Calculated properties

| formula | symmetry | system | method | remark | magnetic moment per atom [μB per atom] |
|---|---|---|---|---|---|
| tetragonal cobalt monoxide | P4_2/mmc | - | DFT-LDA | - | 0.24 |
| monoclinic Ni4SiPd3 | Pm | AFM, alternating (010) planes | DFT-LDA | - | 0.00 |
| orthorhombic lutetium chromite | Pnma | (001) plane strained biaxially by +1% | DFT (PBEsol) | not the ground state | 0.60 |
| tetragonal CsRb2Mn2F7 | I4/mmm | - | PBE+U | - | 0.00 |
| orthorhombic Ni2ZnP2O8 | Fddd | - | r2SCAN meta-GGA | - | 0.00 |
| orthorhombic BaMn3Sn6 | Cmcm | - | DFT (PBE) | - | 0.24 |
| orthorhombic MoFe2B4 | Immm | +1.5% strain along [001], no Poisson relaxation | LDA (VWN) | - | 0.19 |
| orthorhombic EuPdIn4 | Cmcm | - | PBE+U | - | 0.00 |